Simulation summary

DFT-PBEsol run on trigonal Mn2Rh3Sb in P-3m1 finished: K0 = 196 GPa
DFT-HSE06 run on tetragonal MgPt4PdSb in P4/mmm, neutral antisite Pd on the Mg sublattice, 28-atom cell, μi = μi(pure element) (remark: doubtful: it includes the strain energy of another functional's geometry) finished: formation enthalpy = 2.82 eV
DFT-r2SCAN run on cubic Ba2YbReO6 in Fm-3m, neutral Yb vacancy, 40-atom simulation cell (remark: doubtful) finished: electronic density of states near the Fermi level (within about 0.4 eV) = 0.891 states/eV per atom
optB88-vdW run on Y2Sc4Sn3O2 in I4/mmm, (101) surface, 4.3 Å film finished: electron work function = 2.53 eV
HISS run on Y5SnSe4 in I4/m, (100) surface, 13.7 Å film finished: electron work function = 2.70 eV
DFT-r2SCAN run on AgCuAl in P21/m finished: minimum atomic pair distance r_min = 2.619 Å
r2SCAN+SOC run on rhombohedral TaNb4VN6 in R3 finished: electronic density of states near the Fermi level (within about 0.4 eV) = 0.212 states/eV per atom
DFT-r2SCAN run on (001) orthorhombic V3B3C surface in Cmcm, film thickness 4.4 Å finished: nearest-neighbor distance averaged over all atoms = 1.887 Å, vertical distance between the film's topmost and bottommost nuclei = 3.018 Å, minimum atomic pair distance r_min = 1.699 Å
r2SCAN+D3(BJ) run on tetragonal HfTaSe in P4/nmm, substitutional Mo impurity at the Ta site, 1/8 substitution finished: a-axis length = 3.467 Å, lattice constant c = 9.834 Å, average bond length at the dopant site (14 nearest neighbors) = 3.077 Å, ΔV_atom/V_atom = -0.139 %
rSCAN run on (001) orthorhombic CaMgS2 surface in Cmcm, film thickness 8.2 Å finished: VBM depth below vacuum = 5.44 eV
optPBE-vdW run on trigonal MgZn2SeTe2 in P3m1 finished: calculated max. energy gap near EF = 0.588 eV, calculated electronic gap between occupied and empty levels = 0.588 eV
r2SCAN+rVV10 run on Ti4CoCu3 in I4mm, neutral Ti vacancy (site 1 of 3), 32-atom cell, from the pure elements finished: formation enthalpy = 3.56 eV
DFT-r2SCAN run on palmierite-type Sr3V2O8, substitutional Cu impurity at the vanadium site, 1/4 substitution (remark: doubtful: the cell's symmetry or starting geometry may have kept it from a lower structure) finished: average bond length at the dopant site (4 nearest neighbors) = 1.767 Å, ΔV_atom/V_atom = -0.674 %
GAM run on Ba2PdCuAl6 in R-3m, Ca substituting for Ba, 1 in 8 finished: electronic density of states near the Fermi level (within about 0.4 eV) = 0.321 states/eV per atom
DFT-r2SCAN run on hexagonal Cs2Ni3S4 in P63/mmc, substitutional As impurity at the S site (site 1 of 2), 1/16 substitution finished: net spin magnetization integrated over the cell = 1 μ_B, largest atomic spin magnetic moment = 0.248 μ_B
DFT-PBEsol run on Fe2NiB2 in P4/mbm, Li substituting for Ni, 1 in 8 finished: electronic density of states near the Fermi level (within about 0.4 eV) = 0.785 states/eV per atom, spin polarisation of the electronic states near the Fermi level = -15.65 %, net spin magnetization integrated over the cell = 22.41 μ_B, largest atomic spin magnetic moment = 1.418 μ_B
mBEEF run on hexagonal WSSe in P-6m2, substitutional Bi impurity at the Se site, x_Bi = 12.5% (remark: doubtful: the moment doesn't fit the electron count, so bands are partly filled on this k-mesh) finished: net spin magnetization integrated over the cell = 0.751 μ_B, largest atomic spin magnetic moment = 0.101 μ_B
rVV10 run on monoclinic Mo3Se4Te2 in Cm finished: orientationally averaged effective hole mass (harmonic average) = 1.110 m_e, G_VRH = 27.94 GPa, VRH-averaged elastic modulus E = 69.62 GPa, Γ-point frequency of the computational cell's topmost phonon branch = 309.2 1/cm, Poisson's ratio (Hill) = 0.246
DFT-PBEsol run on orthorhombic In2AlBAs4 in Amm2, substitutional Si impurity at the B site, 1/4 substitution (remark: doubtful) finished: net spin magnetization integrated over the cell = 0.176 μ_B, largest atomic spin magnetic moment = 0.020 μ_B
DFT (LDA) run on IrPtGe in F-43m, neutral Ge-on-Pt antisite, 24-atom cell finished: electronic density of states near the Fermi level (within about 0.4 eV) = 0.285 states/eV per atom
AM05 run on tetragonal Ba4AuGa in P4/mmm finished: electronic density of states near the Fermi level (within about 0.4 eV) = 0.991 states/eV per atom
DFT-PBEsol run on rhombohedral Mn2AuN in R-3m, neutral N vacancy, 28-atom simulation cell finished: electronic density of states near the Fermi level (within about 0.4 eV) = 0.648 states/eV per atom, spin polarisation of the electronic states near the Fermi level = -34.80 %, net spin magnetization integrated over the cell = 34.98 μ_B, largest atomic spin magnetic moment = 2.443 μ_B
r2SCAN+D3(BJ) run on wurtz-stannite Cu2ZnSiS4, substitutional Ti impurity at the Si site, 1/4 substitution finished: calculated max. energy gap near EF = 1.285 eV, calculated electronic gap between occupied and empty levels = 1.285 eV [measured: undoped Cu2ZnSiS4 (orthorhombic, wurtzite-derived, Pmn21): band gap 3.25 eV]
PBEsol+DMFT run on Pb3Mn3P2TeO14 in P321, neutral O vacancy (site 1 of 3), 46-atom cell (remark: not the ground state) finished: maximum long-time d-shell magnetic moment in the paramagnetic phase = 4.839 μ_B, largest unscreened (instantaneous) d-shell local moment = 4.856 μ_B